Ba4BiO6 (space group R-3c) was studied in MACE-MPA-0 (machine-learned potential), where its V/N equals 19.8 Å^3/atom. Within PBEsol, Ag1 Ca1 F1 Te1 (space group #129) (uniaxially strained by +0.5% along [001]) is found to have a conduction-band effective mass of 0.21 m0. Within r²SCAN, Bi1 Li7 O6 (space group #146) (constrained to the Li₇NbO₆ lattice) is found to have a conduction-band effective mass of 0.91 m0. Within HSE06, Pb3 S1 Se3 Zn1 (space group #8) is found to have a bulk modulus K of 25 GPa.